First-principles data

| formula | symmetry | case | theory | remark | result |
|---|---|---|---|---|---|
| Co12Ni3Pd | P-6m2 | - | r²SCAN | doubtful: it includes the strain energy of another functional's geometry | energy of mixing from Co3Ni and Co3Pd in the P-6m2 structure 1.204 meV/atom |
| SmCoGe | Pnma, #62 | - | PBEsol | - | density of states within about 0.4 eV of the Fermi level 2.810 states/eV per atom; spin polarisation near the Fermi level 76.77 %; largest spin moment on one atom 5.444 μB |
| Be2BO3F | R-3c, #167 | substitutional H impurity at the O site (HO), 1 out of 18 | HSE06 | - | theoretical widest gap near the Fermi level 3.750 eV; theoretical gap between filled and empty levels 2.328 eV; net spin moment of the cell 1 μB; largest spin moment on one atom 0.040 μB |
| Co2CuAl3 | P4/mmm | (101) surface, 5.4 Å film | HSE12s | - | spin polarisation near the Fermi level 18.79 %; largest spin moment on one atom 1.893 μB |
| TiMoC (110) | I41md, #109 | d_slab = 6.0 Å | HSE06 | - | density of states within about 0.2 eV of the Fermi level 0.305 states/eV per atom |
| Ru2Co5 | R-3m | (10-11) surface, 11.0 Å film | PBEsol | - | density of states within about 0.2 eV of the Fermi level 1.272 states/eV per atom; spin polarisation near the Fermi level -43.33 %; largest spin moment on one atom 1.866 μB |
| SrPbZn2O2S2 | P3m1, #156 | nanosheet, number of layers: 1 | LDA | - | theoretical band gap 1.01 eV |
| chalcopyrite Ga0.5Al0.5As | - | - | HSE06 | - | theoretical widest gap near the Fermi level 2.081 eV; theoretical gap between filled and empty levels 2.081 eV |